Simulation summary

When PbTiO3 perovskite (P1 phase, (111) thin film with -2% in-plane biaxial strain, axes apc ≤ bpc ≤ cpc) is calculated with PBEsol on r2SCAN+rVV10 geometries (remark: not checked against measurements; functionals give different space groups; one mode may be slightly unstable), the a-axis Born effective charge averaged over the Pb atoms is 3.80 e, the site-averaged b-axis Born effective charge of lead is 3.79 e, the average Born effective charge of Pb along the c axis is 3.67 e, the a-axis Born effective charge averaged over the Ti atoms is 6.29 e, the site-averaged b-axis Born effective charge of titanium is 6.24 e and the average Born effective charge of Ti along the c axis is 5.86 e.